Calculated properties

- Na2TeO3 (Pma2), +0.75% uniaxial strain along [100]: DFT-PBEsol maximum distance from Na to its first-shell neighbors 2.510 Å, mean lateral strain ε_lat -0.182 %
- VNbN2 (P3m1): DFT-PBE ρ 5.965 g cm⁻³, average nearest-neighbor distance 1.910 Å, cell length a 3.107 Å, lattice parameter c 5.722 Å, mean V-site bond distance (CN = 4) 1.917 Å
- Bi₃Au (P4/mmm), P = 2 GPa: DFT-PBEsol volume per atom 29 Å3/atom
- AlB2N3 (Cmcm): rev-vdW-DF2 theoretical E_g (direct) 2.505 eV
- BiSbSe₃, isolated sheet, uniaxially strained by -1% along a shortest lattice vector: DFT-PBE electron affinity χ 5.0 eV
- Sn₂SSe₂Te (P3m1), P = 8 GPa: PBE+D3(BJ) electronic density of states near the Fermi level (within about 0.2 eV) 0.533 states/eV per atom
- TlAgTe (Pnma), (001)-plane biaxial strain: +1.6%, cell clamped out of plane: DFT-PBE average nearest-neighbor distance 3.044 Å, shortest Ag–neighbor distance in the first coordination shell 2.861 Å, maximum distance from Ag to its first-shell neighbors 3.604 Å
- Ruddlesden–Popper TiLaKO₄, P = 7.5 GPa: DFT-PBEsol static dielectric constant κ 19
- B2 TlCl: PW91+SOC theoretical E_g (direct) 2.027 eV [lab value: smallest direct gap = 3.41 eV (CsCl structure, 4.2 K, X6+ to X6-)]
- MoNbN₂ (P-3m1), (0001)-plane biaxial strain: +2%, cell clamped out of plane: r2SCAN+rVV10 theoretical VBM–CBM gap 0.0 eV
- Mo₃TaS₆Se₂ (Imm2), uniaxially strained by +2% along [100]: PBE+D3(BJ) (remark: doubtful) electronic density of states near the Fermi level (within about 0.4 eV) 0.237 states/eV per atom
- ordered In₀.₆₂₅Al₀.₃₇₅N (C2/m), C2/m ordered phase, 50% dissimilar pairs: vdW-DF2 (remark: doubtful: the cells may differ in a second way, such as a distortion that only some of them made, so their differences needn't come from the stated change) theoretical VBM–CBM gap 1.2 eV
- WMoS2Te2, sheet: DFT-PBE (remark: doubtful) VBM depth below vacuum 4.4 eV
- ordered Sc₀.₅In₀.₅N (R-3m): DFT (LDA) m_e* 0.69 mₑ
- GaAlN2 (P3m1), -2% biaxial strain in the (0001) plane: PET-MAD-S 1.6 (machine-learned potential) volume per atom 11 Å3/atom
- IrCoMn (Imma): DFT-PBEsol (remark: not the ground state) volume per atom 13 Å3/atom
- Cd2ZnSTe2 (Imm2), +1% biaxial strain in the (001) plane: PBE+D3 volume per atom 30 Å3/atom
- Ti₂CaBaO₆ (Fm-3m): vdW-DF-cx (remark: doubtful) directionally averaged hole effective mass (harmonic mean) 1.145 mₑ
- AuNi₄Co₂Fe (Pmm2), (100)-plane biaxial strain: +2%, cell clamped out of plane: EAM (force field) strain energy 9.026 meV/atom, average in-plane normal stress (+ tensile, − compressive) 5.777 GPa
- Al₃BP₄ (P-43m): GW (G₀W₀@PBE) theoretical VBM–CBM gap 1.7 eV
- AlCuMn₂ (Pmmm), sheared by +0.75% between the [010] and [100] axes: MACE-MPA-0 (machine-learned potential) strain energy 0.264 meV/atom, shear stress 0.864 GPa
- ordered W₀.₅Mo₀.₅O₃ (P4/nmm): DFT-PBE volume per atom 14 Å3/atom
- SrVBi2 (I4/mmm), -1.5% biaxial strain in the (001) plane: revPBE net magnetic moment μ 0.7 Bohr magnetons per atom
- Hf₅SnN₈ (R-3m), -2% (0001) biaxial strain: MACE-MPA-0 (machine-learned potential) volume per atom 13 Å3/atom